## RaSrPb2O6 [Pmc21]
r2SCAN results
Pb 6s electron count per atom (filled states): 0.9
barycentre of the filled part of the Pb 6s band referenced to the valence band edge E_v: -6.72 eV
Pb 6p electron count per atom (filled states): 0.9
barycentre of the filled part of the Pb 6p band referenced to the valence band edge E_v: -2.99 eV
O 2p electron count per atom (filled states): 5.1
barycentre of the filled part of the O 2p band referenced to the valence band edge E_v: -1.35 eV